DFT results

trigonal KAu3SeS in #156; r²SCAN+rVV10; principal component of the electric field gradient at the potassium site: 0.76 ×10²¹ V/m²; η of the EFG at K: 0.00; modulus of the potassium nuclear quadrupole coupling e²Qq/h: 1.10 MHz; K NQR frequency ν_NQR (highest line): 0.551 MHz; principal component of the electric field gradient at the selenium site: 11.5 ×10²¹ V/m²; η of the EFG at Se: 0.00
PSe in C2/m; r²SCAN+rVV10; principal component of the electric field gradient at the phosphorus site: -10.2 ×10²¹ V/m²; η of the EFG at P: 0.36; principal component of the electric field gradient at the selenium site: -47.6 ×10²¹ V/m²; η of the EFG at Se: 0.33